Computed values

With r²SCAN+rVV10, we obtain for CsPBr3 (space group P-1) an energy offset between the first and second valence bands of 0.32 eV.
With r²SCAN+rVV10, we obtain for lithium aluminum bromide (LiAlBr4) (space group I-4) an energy offset between the first and second valence bands of 0.08 eV.
Calculations on ScAuBa2O6 (space group R-3m) with r2SCAN yield an energy offset between the first and second valence bands of 0.02 eV.
With r²SCAN+rVV10, we obtain for CdBaCs2I6 (space group Fm-3m) an energy offset between the first and second valence bands of 0.00 eV.
Calculations on C14H15NO2S2 (space group P2_1) with r²SCAN+rVV10 yield an energy offset between the first and second valence bands of 0.00 eV.
Calculations on CuSrAs (space group I4_1md) with r2SCAN yield an energy offset between the first and second valence bands of 0.46 eV.
Calculations on half-Heusler lithium zinc phosphide with r2SCAN yield an energy offset between the first and second valence bands of 0.00 eV.
Calculations on ErCsP2O7 (space group P2_1/c) with r2SCAN yield an energy offset between the first and second valence bands of 0.00 eV.